DFT results

With PET-OMAD-S (machine-learned potential), we obtain for a Hf<sub>Si</sub> center in stishovite (silicon(IV) oxide) (P4<sub>2</sub>/mnm) (substituted fraction x = 1/8) a substitution energy E<sub>sub</sub> of -0.10 eV. Calculations on a Pb<sub>Ag</sub> center in La<sub>2</sub>IrAgSb<sub>2</sub> (R3m) (substituted fraction x = 1/4) with PBE yield a substitution energy E<sub>sub</sub> of 1.60 eV. With PET-OMat-S (machine-learned potential), we obtain for Co substituting for Ir (site 1 of 2) in HfTiIr2Si4 (Pm) (1 in 8) a substitution energy E<sub>sub</sub> of 0.64 eV. With PBEsol, we obtain for a S<sub>N</sub> center (next to 2 Mo and 4 Ti) in Ti<sub>4</sub>MoN<sub>5</sub> (C2/m) (substituted fraction x = 1/15) a substitution energy E<sub>sub</sub> of 2.41 eV. With PET-OMat-S+D3(BJ) (machine-learned potential), we obtain for Cd substituting for Al in ScAlSe3 (P3m1) (1 in 7) a substitution energy E<sub>sub</sub> of 0.93 eV. Calculations on a Sn<sub>Al</sub> center in zinc-blende aluminum monophosphide (F-43m) (substituted fraction x = 1/27) with SevenNet-0 (machine-learned potential) yield a substitution energy E<sub>sub</sub> of 1.28 eV. With SCAN, we obtain for Sn substituting for As in Y2AsBr3 (P4/mmm) (1 in 4) (remark: doubtful: it includes the strain energy of another functional's geometry) a substitution energy E<sub>sub</sub> of 1.37 eV. Calculations on a Cl<sub>Se</sub> center (site 2 of 6) in MgCd<sub>4</sub>ZnSe<sub>6</sub> (Pm) (substituted fraction x = 1/12) with LDA yield a substitution energy E<sub>sub</sub> of 0.34 eV.